First-principles data

wurtzite zinc oxide in P6₃mc, Si–Sn complex (SiZn–SnZn), q = +2, point group Cs | HSE06 at r2SCAN's lattice | mean distance from Si to 4 O neighbours (for the defect's Si) 1.650 Å
HfZrO4 in Pc, Al on Hf's site next to Si on Hf's site, polar orthorhombic phase, Hf and Zr in alternate (001) planes, charge -1, C1 symmetry | PBEsol at r2SCAN's lattice | mean distance from Si to 4 O neighbours (for the defect's Si) 1.670 Å
cubic yttria, Si incorporated on the Y sublattice (SiY), q = +2, point group C1, approximately C2 | RPBE at r2SCAN's lattice | mean distance from Si to 4 O neighbours (for the defect's Si) 1.696 Å
bixbyite indium(III) oxide, Si–O complex (Si(In)–Oᵢ), C1-symmetric defect with net charge -1 | RPBE at r2SCAN's lattice (remark: further local modes may be missing) | mean distance from Si to 4 O neighbours (for the defect's Si) 1.654 Å